First-principles data

| formula | space group | case | theory | remark | result |
|---|---|---|---|---|---|
| Hf on Ru's site in amorphous Ru72B28 | - | mean over sites | r²SCAN | not checked against measurements; a learned potential made the glass; only 1 site gave a value; sites were chosen for an easy hop of the host's atom | E<sub>m</sub> into a neighbouring V_Ru 0.52 eV |
| clean Au(111) | - | ordered monolayer of the carboxylic acid C8H8O2 (R-COOH → RCOO* + ½ H2, R = benzyl), 4.58 × 10¹⁴ molecules/cm², 2 per cell | optB88-vdW on rev-vdW-DF2 geometries | this kind of calculation missed its lab check; such changes were mostly too negative; noisy by about 0.05 eV; without the herringbone reconstruction | Φ<sub>coated</sub> − Φ<sub>uncoated</sub> -0.55 eV |
| elementary step cyclo[CCHCHCHCH]* → cyclo[CCCHCHCH]* + H* on the Rh(100) surface | - | - | optB88-vdW//rev-vdW-DF2 | the same calculation in rev-vdW-DF2 missed its lab check | forward activation barrier from the adsorbed reactant 0.66 eV |
| silicon | - | Rh substitutional, uncharged, spin moment 1 μ<sub>B</sub> per defect, 1e20 defects per cm³ | HSE06 (partly with r2SCAN force constants) + T-matrix and Boltzmann transport | the same calculation in r2SCAN missed its lab check; leaves out scattering by the defect's spin or reorientation; rough, as its electronic state depends on the k-points | lattice thermal conductivity at 300 K with defect scattering from the mass difference only 87.6 W/(m K); phonon thermal conductivity at 300 K with defect-induced force-constant changes but no mass difference 54.3 W/(m K) |
| aqueous cleavage of the Si-O bond of Si(OH)2-O in the ring Si(OH)2O(SiH2O) (a cluster model of strained SiO2) by HO2⁻ (keeping its O-O bond) | - | with 3 extra explicit water molecules and 1 M etchant, via an associative route | PBE0-D3(BJ)/SMD//B3LYP-D4 | this method missed its lab check | relative Gibbs energy of the pre-reactive complex (25 °C, separated reactants as zero) -28.0 kJ/mol; Gibbs free energy of the first transition state (Si-O bond formation) relative to the separated reactants at 25 °C 9.7 kJ/mol; ΔG(separated reactants → intermediate adduct) at 25 °C -44.4 kJ/mol; Gibbs free energy change ΔG on going from the separated reactants to the second TS (Si–O scission) at 25 °C -39.4 kJ/mol; ΔG of the product complex vs. separated reactants (25 °C) -97.0 kJ/mol |
| clean monoclinic HfO<sub>2</sub>(001) surface | - | surface Hf atom (bonded to 6 O; 0.9 Å below the adsorbate-free surface's top heavy atom) beside intact adsorbed Ru(EtCp)2, θ = 0.95 nm⁻² | r2SCAN ΔSCF on r2SCAN+rVV10 geometries | its lab check passed, but had no case like this; the surface is metastable, as it has a lower form; partly dissociated, with a bond stretched by over 18%; a bond of the surface opens; less sure, as electrons probably drifted into a level that the hole pulls down; less sure for a transition metal in a compound | Hf 4f7/2 chemical shift referenced to the substrate's own Hf 4f7/2 line -0.15 eV; ΔBE_final(Hf 4f7/2) vs. substrate peak -0.04 eV |
| interstitial O near the interface of amorphous SiO2 on amorphous InGaZnO4 | - | 4.7 Å into the amorphous InGaZnO4 from interface 1, bonded to 1 In + 1 O + 1 Zn at charge +2, bonded to 1 Ga + 1 In + 1 Zn at charge -2, Fermi level at the VBM of amorphous InGaZnO4, against O2 molecules | HSE | one site in one model; not checked against measurements | formation energy (q = 0) 1.07 eV |
| H migration at Cu(100) (toward the bulk) | - | H coverage 15.4 nm⁻² (9 per cell), least strongly bound atom, lowest-energy adsorption site → lowest-energy subsurface site (depth ≤ 2.15 Å), others stay on the surface | rev-vdW-DF2 | not checked against measurements; a lower minimum on the outer side makes the barrier from there higher; rough, as the saddle is mainly a motion of other atoms; the saddle leads to a state with another adatom moved | zero-point energy correction to the barrier -0.01 eV; pre-exponential factor at 300 °C 7.6e+12 s⁻¹ |
| the gas-phase silylation RhCl(CO)2 + SiH2Cl2 → Rh(SiHCl2)(CO)2 + HCl | - | - | ωB97X-D3(BJ) | an atom bridges the metal and another atom in the product | new Rh–Si bond length in the first product 2.26 angstrom; MBO of the newly formed Rh–Si bond in product 1 0.86; Hirshfeld partial charge on the Rh atom of the first product 0.06 e |
| tungsten disilicide | I4/mmm | vacancy on the W sublattice | RPBE + dilute-defect thermodynamics with r2SCAN vibrations | the same calculation in r2SCAN missed its lab check on diffusion in compounds; may not be converged with the cell's size | log10 of the equilibrium defect site fraction (per lattice site) at 400 °C, on-stoichiometry -12.6; lg c<sub>d</sub> at thermal equilibrium, 400 °C, +0.2 at.% Si off stoichiometry, c<sub>d</sub> per lattice site -2.5; lg c<sub>d</sub> at thermal equilibrium, 400 °C, +0.2 at.% W off stoichiometry, c<sub>d</sub> per lattice site -31.3 |
| Si(001)-2×1 surface terminated by a top layer of Ge, otherwise free of adsorbates | - | reaction SnH2* → SnH* + H* (decomposition of an adsorbed fragment; the group's H moves to a surface Ge atom that is bonded to its site) bridging neighbouring atoms of two dimers in one row (Ge and Ge), simulation box cross-sectional area: 2.36 nm2 | transition-state theory on rev-vdW-DF2//r2SCAN+rVV10 | r2SCAN+rVV10 missed its lab check on barriers; the reference surface relaxed to a lower form | base-10 logarithm of the rate constant in s⁻¹ for crossing the activation barrier at 400 °C 9.5; base-10 logarithm of the rate constant in s⁻¹ for crossing the activation barrier at 600 °C 10.2; base-10 logarithm of the rate constant in s⁻¹ for crossing the activation barrier at 800 °C 10.7; base-10 logarithm of the rate constant in s⁻¹ for crossing the activation barrier at 1000 °C 11.0 |
| Zr in place of one Ni atom 0.7 Å below the Ni-terminated δ-Ni2Si(100) surface | - | axes b < a < c | BEEF-vdW on rescaled rev-vdW-DF2 geometries | the same calculation in rev-vdW-DF2 missed its lab check on pure metals; reference state: a whole plane shifted sideways, so it may depend on the slab's size | E<sub>seg</sub> (vs. equivalent site 3.8 Å deep, negative when this site is preferred) -0.55 eV |
| α-cristobalite SiO<sub>2</sub>(101) with a single-silanol density of 4.9 nm⁻² | - | band of the symmetric C-H stretch of CH3 bonded to N (2 modes per cell) at the reacting site after the step O-HfCl3* + Me2NNH2 → O-HfCl2(NHNMe2)* + HCl (earlier: HfCl4 binds at O-H and loses Cl as HCl), computational cell 1.6 nm² in area | GGA-PBEsol | not checked against measurements; the product may have lower forms | IR intensity per cell with the field normal to the surface 30 km/mol |
| titanium carbide | Fm-3m | He interstitial defect, other low-energy position, He in place of a host C pushed off-site, He neighbors Ti ×6 and C ×4, He offset 0.43 Å from the nearest regular C lattice site | r²SCAN | - | Bader charge on He -0.12 e; volume of the He atom's Bader basin 5.4 Å^3 |
| amorphous HfOF2 | - | top Hf atom (originally bonded to 6 F) carrying 4 HCOO (the surface has 4 F fewer), 1.39 nm² cell | r2SCAN+rVV10 | one site of one small amorphous model | atoms-in-molecules (AIM) Bader charge of Hf 2.86 e; total ligand charge by Bader partitioning -2.81 e; outward shift of the Hf atom 0.70 angstrom; minimum bond length of the Hf atom to the surface 2.01 angstrom; number of surface bonds retained by the Hf atom 2 |
| otherwise bare AlN(10-10) | - | reaction Al(CH3)3(g) + NH2* → NH(Al(CH3)2)* + CH4(g) (exchange with a surface group; the two bonds swap partners) at a surface Al atom, adjacent N-H group, surface supercell of 1.23 nm² | transition-state theory on r2SCAN+rVV10 | not checked against measurements | log10 of the rate in s⁻¹ per unoccupied site for gas-phase reactant at 1 Torr crossing the barrier at 1100 °C 1.2; log10 of the rate in s⁻¹ per unoccupied site for gas-phase reactant at 1 Torr crossing the barrier at 1350 °C 0.9; log10 of the rate in s⁻¹ per unoccupied site for gas-phase reactant at 1 Torr crossing the barrier at 1600 °C 0.7; log10 of the rate coefficient in s⁻¹ for crossing the barrier out of the adsorbed state at 1100 °C 7.6; log10 of the rate coefficient in s⁻¹ for crossing the barrier out of the adsorbed state at 1350 °C 8.5; log10 of the rate coefficient in s⁻¹ for crossing the barrier out of the adsorbed state at 1600 °C 9.1 |
| Ge_Ta substitutional defect in amorphous Ta<sub>50</sub>C<sub>25</sub>N<sub>25</sub> | - | mean of the per-site values | r²SCAN | not checked against measurements; a learned potential made the glass; only 2 sites gave a value; sites were chosen for an easy hop of the host's atom | solute–vacancy binding energy for an adjacent Ta vacancy (positive = attraction) -0.54 eV; E<sub>m</sub> into a neighbouring V_Ta 0.19 eV; difference in vacancy-mediated diffusion activation energy from Ta self-diffusion, taken as barrier difference less vacancy binding energy -0.32 eV |
| P diffusion along the coincidence interface of Ir(111) with N-terminated TiN(111) | - | matched at 16:13 surface cells, rotated by 13.9°, TiN strained by 0.8% and 0.8% | r²SCAN | this method missed its lab check; an idealized interface | energy change on segregation from the lowest-energy site in bulk Ir (negative if energetically favourable) -2.65 eV |
| gaseous Co(NH2)(iPr-amd) | - | name: amido(N,N'-diisopropylacetamidinato)cobalt | ωB97M-V//ωB97X-D3(BJ) | - | spin multiplicity of the ground state 4 |
| amorphous 1:1:4 indium-gallium-zinc oxide | - | H atom (neighbours Ga at 1.68 Å (which has 4 O), Zn at 1.71 Å (4 O), Zn at 2.20 Å (4 O); nearest O at 2.38 and 2.41 Å) at an O vacancy holding one H (charge 0; as H on metal; the missing O was bonded to 2 Ga and 2 Zn; nearest metals Ga at 1.8 Å, Zn at 1.8 Å, Zn at 2.5 Å, Ga at 2.6 Å and Zn at 3.3 Å) | LAK on r2SCAN geometries | a learned potential made the glass; it may ionize in a larger cell; this form is never the stable one in HSE06 | N<sub>s</sub>↑ − N<sub>s</sub>↓ in the atom's PAW sphere 0.002 electrons |
| antipolar orthorhombic (Pbca) ZrO2 with Al on 12.5% of the cation sites and compensating vacancies on 3.12% of the O sites, with the dopants clustered on neighbouring sites | - | stress-free, Zr28Al4O62 cell | HSE06 on r2SCAN+rVV10 geometries | not checked against measurements | ΔE relative to the polar Pca2_1 phase 5.9 meV per formula unit |
| SiGe (F-43m) with Zn on 1.56% of the Ge sites (3.7×10²⁰ cm⁻³) | - | ordered alloy, periodic array of neutral dopants, at the undoped r2SCAN lattice, no spin-orbit coupling | r²SCAN | not checked against measurements | shift caused by doping in the lowest of the levels split from the top of the valence band -0.392 eV; spectral weight of the lowest VBM-derived level 18 %; doping-induced shift of the second-lowest VBM-derived level 0.173 eV; spectral weight of the second-lowest sublevel of the split valence band edge 81 % |
| Ru on the Al site at the coincidence interface between Al<sub>3</sub>Sc(111) and O-terminated α-quartz SiO<sub>2</sub>(0001) | - | Al replaced by a solute atom 2.8 Å from the interface, coverage one solute per 0.87 nm², 3 and 4 surface cells matched, relative rotation 30°, SiO<sub>2</sub> strained 1.7% and 1.7% | r²SCAN | not checked against measurements; an idealized interface, with no sites tried inside the SiO2; the partner has distorted; a lower structure may exist | ΔE<sub>seg</sub> from a substitutional site in bulk Al<sub>3</sub>Sc (negative = attractive) -0.09 eV |
| the aqueous cleavage of the Si-Ge bond of Si(GeH3)(OH)2-GeH3 (a cluster model of SiGe) by F⁻ | - | 1 further explicit water, etchant at 1 mol/L, associative path | ωB97M-V/SMD//B3LYP-D4 | this method missed its lab check; with so few waters the separated reactants lie too high, so the etchant seems too reactive | ΔG of the product complex vs. separated reactants (25 °C) -97.1 kJ/mol |